Computed values

CaNiCu [Imma, No. 74]
functional: DFT-r2SCAN
B0: 88 GPa